Ca3Hf2O7 (Cmc21, no. 36), partner: Ag(001), face: (1 0 0)
functional: r²SCAN+rVV10
W_ad on Ag(001) (r²SCAN+rVV10): 0.82 J m-2
W_ad/W_coh with Ag(001) (r²SCAN+rVV10): 0.32
interface energy with Ag(001) (r2SCAN+rVV10): 1.59 J m-2

YBiHf2O8 (P-1, no. 2), partner: Ag(001)
functional: r²SCAN+rVV10
W_ad on Ag(001) (r²SCAN+rVV10): 1.75 J m-2

Zn2SiO4 (Fd-3m), partner: Ag(001)
functional: r²SCAN+rVV10
W_ad on Ag(001) (r²SCAN+rVV10): 0.95 J m-2
W_ad/W_coh with Ag(001) (r²SCAN+rVV10): 0.37
interface energy with Ag(001) (r2SCAN+rVV10): 1.57 J m-2

BiScHf2O8 (P2, no. 3), partner: Ag(001)
functional: r²SCAN+rVV10
W_ad on Ag(001) (r²SCAN+rVV10): 1.71 J m-2
W_ad/W_coh with Ag(001) (r²SCAN+rVV10): 0.67